Calculations on PbCuScTe3 (Cmcm) with r2SCAN+rVV10 yield a mass density of 7.20 g/cm³, an E_hull (compound itself excluded from the hull) of 23 meV per atom and an atomisation energy per atom of 3.92 eV atom⁻¹.
Calculations on rhombohedral ordered Sn0.125Ge0.875Te (R3m) with r2SCAN+rVV10 yield a mass density of 6.13 g/cm³, an E_hull (compound itself excluded from the hull) of 30 meV per atom and an atomisation energy per atom of 3.31 eV atom⁻¹.